formula, system, method, remark, ¹⁷⁷Hf isotropic hyperfine parameter a_iso [MHz], ¹⁷⁷Hf anisotropic hyperfine parameter b (A∥ = a + 2b) [MHz]
baddeleyite-type HfO2, "silicon replacing hafnium next to carbon replacing oxygen, charge +1, spin 1/2, on the O site with 4 Hf at a mean 2.20 Å, about C1 symmetry, nucleus: Hf with 7 O at 2.01 to 2.37 Å, 3.37 Å from the atom with the most spin", DD-PBE0 on HSE06 geometries, this charge is never the stable one; the isotropic part lacks core polarization, 10.3, 1.54